| formula | method | remark | result |
|---|---|---|---|
| Al–ligand bond scission on Al-terminated Al$_{3}$Ti(110) (Al(CH$_{3}$CH(CH$_{2}$)CH$_{3}$)(CH$_{3}$)* → Al(CH$_{3}$)* + CH$_{3}$CH(CH$_{2}$)CH$_{3}$*) | harmonic transition-state theory on rev-vdW-DF2 | this method missed its lab check on barriers; no saddle, as the path falls straight to the products | 200 °C forward rate constant, log10(k/s⁻¹) 12.6; 300 °C forward rate constant, log10(k/s⁻¹) 12.6; 400 °C forward rate constant, log10(k/s⁻¹) 12.6; log10 of the reverse rate coefficient in s⁻¹ per surface site at 300 °C, for unit coverages of the reacting species 11.7 |
| step with initial state cyclo[C(CH$_{3}$)(NCH$_{3}$)N(CH$_{3}$)Si]* and final state SiC(CH$_{3}$)(NCH$_{3}$)$_{2}$* on Ru (10-11) | harmonic transition-state theory on RPBE//rev-vdW-DF2 | a pose with a barely broken bond is lower; only an estimate, as no saddle converged; further bonds break past the saddle | 200 °C forward rate constant, log10(k/s⁻¹) -7.0; 300 °C forward rate constant, log10(k/s⁻¹) -3.4; 400 °C forward rate constant, log10(k/s⁻¹) -0.8 |